According to r2SCAN, Rb2InBiCl6 (R3) has a calculated band gap of 2.33 eV.